{"formula": "tetragonal Cd7Se6Te", "sg": "No. 119", "case": "Cl(Se) center (site 2 of 3), substitution level 1/12", "xc": "HSE06 hybrid DFT", "remark": "doubtful: a missing or small moment may come from starting with too little spin, or none", "total magnetization of the cell [μB]": 0.000, "maximum local spin moment [μB]": 0.000}
{"formula": "InBi", "sg": "P63mc", "case": "(11-20) surface, 9.5 Å film", "xc": "WC", "ionization potential (IP) [eV]": 4.25}
{"formula": "orthorhombic HfTi2SiO8", "sg": "No. 35", "xc": "HSE06 hybrid DFT", "calculated maximum gap around the Fermi energy [eV]": 3.405, "calculated energy separation between the highest filled and lowest empty states [eV]": 3.405}
{"formula": "rhombohedral ordered SnS0.5Se0.5", "sg": "No. 160", "xc": "HSE06 hybrid DFT", "calculated maximum gap around the Fermi energy [eV]": 0.215, "calculated energy separation between the highest filled and lowest empty states [eV]": 0.215}
{"formula": "tetragonal HfPd5Zn", "sg": "No. 123", "case": "neutral V(Pd) center (12-fold site), simulation box of 28 atoms", "xc": "r2SCAN meta-GGA", "mean density of states in a window of roughly ±0.4 eV centred on E_F [states/eV per atom]": 0.398}
{"formula": "trigonal LaAlWO6(11-20) slab", "sg": "No. 149", "case": "5.1 Å thick film", "xc": "r2SCAN meta-GGA", "specific surface energy [J m⁻²]": 0.99}
{"formula": "monoclinic RuCo2Ni2(100) slab", "sg": "No. 12", "case": "7.2 Å thick film", "xc": "HSE06 hybrid DFT", "mean density of states in a window of roughly ±0.2 eV centred on E_F [states/eV per atom]": 0.289, "spin polarisation in the vicinity of the Fermi level [%]": -5.36, "maximum local spin moment [μB]": 2.198}
{"formula": "monoclinic ordered In0.6Al0.3Ga0.1P0.2As0.8", "sg": "No. 5", "xc": "MACE-MPA-0 (machine-learned potential)", "cell volume per atom [Å^3/atom]": 26.4}
{"formula": "Ag2Sn", "case": "(100) film, ~7 Å thick, outermost Sn replaced by In", "xc": "DFT (PBEsol)", "average nearest-neighbor distance [Å]": 2.819, "vertical height h between the lowest and highest atoms [Å]": 5.257, "nearest-neighbour distance from a substitution site to the rest of the slab [Å]": 2.810}
{"formula": "CaRu2O6", "sg": "P-31m", "case": "neutral Ca-on-Ru antisite, 27-atom cell", "xc": "HSE06 hybrid DFT", "remark": "doubtful: the cells may be in different spin or electronic states, so their differences needn't come from the stated change", "calculated maximum gap around the Fermi energy [eV]": 1.052, "calculated energy separation between the highest filled and lowest empty states [eV]": 1.052}
{"formula": "orthorhombic FeCoNi", "sg": "No. 44", "case": "Pt(Ni) center, substitution level 1/9", "xc": "DFT (PBEsol)", "unit cell dimension a [Å]": 2.462, "b [Å]": 3.536, "lattice constant c [Å]": 7.513, "average nearest-neighbor distance at the 12-coordinate dopant site [Å]": 2.533, "volumetric strain based on volume per atom [%]": 1.998}
{"formula": "triclinic ordered HfNbSe1.5S0.5Te2", "sg": "No. 1", "xc": "vdW-DF3-opt1", "remark": "doubtful: the average over energy may be far from the value at the Fermi level itself, and can even change the other way", "mean density of states in a window of roughly ±0.4 eV centred on E_F [states/eV per atom]": 0.507}
{"formula": "trigonal Zr8In2C3N3", "sg": "No. 164", "case": "neutral Zr(In) center, 48-atom supercell, elemental reference states", "xc": "DFT (PBEsol)", "E_form [eV]": 1.51}
{"formula": "tetragonal NiTaO4(110) slab", "sg": "No. 109", "case": "4.6 Å thick film", "xc": "PBEsol+DMFT", "largest local d moment surviving at long times in the paramagnet [μB]": 1.018, "largest instantaneous d-shell magnetic moment [μB]": 1.367}
{"formula": "MnRh6Pt", "sg": "Pmmm", "case": "neutral H interstitial, 32-atom cell", "xc": "DFT (PBEsol)", "mean density of states in a window of roughly ±0.4 eV centred on E_F [states/eV per atom]": 1.275, "spin polarisation in the vicinity of the Fermi level [%]": 0.02, "total magnetization of the cell [μB]": 0.465, "maximum local spin moment [μB]": 2.808}
{"formula": "monoclinic Hf2Ni2Zn3(100) slab", "sg": "No. 12", "case": "8.2 Å thick film", "xc": "optPBE-vdW", "remark": "doubtful: it includes the strain energy of another functional's geometry", "specific surface energy [J m⁻²]": 1.97}
{"formula": "trigonal CaGeSeO6(11-20) slab", "sg": "No. 149", "case": "9.8 Å thick film", "xc": "DFT-LDA", "E_vac − E_CBM [eV]": 5.17}
{"formula": "cubic CoAsTe(001) slab", "sg": "No. 198", "case": "14.8 Å thick film", "xc": "HSE06 hybrid DFT", "calculated band gap [eV]": 1.01}
{"formula": "trigonal MgZn2N2(10-11) slab", "sg": "No. 164", "case": "7.7 Å thick film", "xc": "PBEsol+D3", "remark": "doubtful: it includes the strain energy of another functional's geometry", "specific surface energy [J m⁻²]": 1.73}
{"formula": "monoclinic V2SeS3H2", "sg": "No. 6", "xc": "rev-vdW-DF2", "strong-absorption onset (α = 10 μm⁻¹) [eV]": 1.852, "reflectance at 589 nm [%]": 51.22, "n(589 nm)": 5.709, "optical constant k at λ = 589 nm": 1.342, "n(193 nm)": 0.943, "optical constant k at λ = 193 nm": 1.899}
{"formula": "tetragonal indium(III) sulfide", "case": "Ga(In) center (site 1 of 3), substitution level 1/16", "xc": "r2SCAN meta-GGA", "unit cell dimension a [Å]": 7.656, "lattice constant c [Å]": 32.53, "average nearest-neighbor distance at the 6-coordinate dopant site [Å]": 2.510, "volumetric strain based on volume per atom [%]": -0.909}
{"formula": "trigonal Nb3WSi2C6", "sg": "No. 156", "case": "neutral V(C) center (site 1 of 6), simulation box of 36 atoms", "xc": "rev-vdW-DF2", "mean density of states in a window of roughly ±0.4 eV centred on E_F [states/eV per atom]": 0.483}
{"formula": "monoclinic ordered Ga0.5Al0.5P0.5Sb0.5", "sg": "No. 6", "case": "neutral V(P) center (site 2 of 3), 24-atom supercell, elemental reference states", "xc": "SCAN", "remark": "doubtful: it includes the strain energy of another functional's geometry", "E_form [eV]": 3.78}
{"formula": "monoclinic ZnGe2O5", "sg": "No. 15", "xc": "MACE-MPA-0 (machine-learned potential)", "formation enthalpy [eV atom⁻¹]": -1.72}
{"formula": "trigonal Cd6STe5", "sg": "No. 156", "case": "Al(Cd) center (site 4 of 6), substitution level 1/18", "xc": "BEEF-vdW", "remark": "doubtful: it includes the strain energy of another functional's geometry", "substitutional energy [eV]": 0.68}
{"formula": "hexagonal Hf6PdGa2", "sg": "No. 189", "xc": "AM05", "mean density of states in a window of roughly ±0.4 eV centred on E_F [states/eV per atom]": 0.886}
{"formula": "monoclinic V3SiGe5", "sg": "No. 5", "xc": "PET-OMat-S (machine-learned potential)", "Voigt–Reuss–Hill shear modulus [GPa]": 97.94, "Young's modulus E in the Hill approximation [GPa]": 237.9, "highest Γ-point phonon frequency of the simulation cell [cm^-1]": 348.9, "E_mix (ref. VSi2 and VGe2, both P6422) [meV atom⁻¹]": 19.76, "Poisson's ratio (Hill)": 0.214, "polycrystalline longitudinal sound velocity [km/s]": 6.236}
{"formula": "CdZn4Te5", "sg": "I-4", "xc": "HSEsol", "calculated maximum gap around the Fermi energy [eV]": 1.911, "calculated energy separation between the highest filled and lowest empty states [eV]": 1.911}
{"formula": "Ta2Fe3Co", "case": "(10-10) film, about 12 Å thick (on the ordered crystal's own axes), with Mo for the outermost Fe", "xc": "DFT (PBEsol)", "magnetization M [Bohr magnetons per atom]": 0.58}
{"formula": "monoclinic LaScTa2O8", "sg": "No. 3", "xc": "DFT (PBEsol)", "E_mix (ref. LaTaO4 and ScTaO4, both P2/c) [meV atom⁻¹]": 49.12}
{"formula": "orthorhombic TiCo(010) slab", "sg": "No. 62", "case": "12.2 Å thick film", "xc": "r2SCAN meta-GGA", "specific surface energy [J m⁻²]": 2.48}
{"formula": "In2Si2O7", "sg": "C2/m", "case": "Zn substituting for In, 1 in 6", "xc": "PET-OMat-S (machine-learned potential)", "substitutional energy [eV]": 2.06}